Computed values

| Compound | Symmetry | Theory | ΔHf [eV per atom] |
|---|---|---|---|
| LiSnIO6 | P312 | r²SCAN+rVV10 | -1.19 |
| tetragonal Pd8Sb | I4/mmm | DFT-r2SCAN | -0.21 |
| double perovskite barium magnesium tungstate | - | DFT-r2SCAN | -3.02 |
| orthorhombic SrCu | Pnma | DFT-r2SCAN | -0.04 |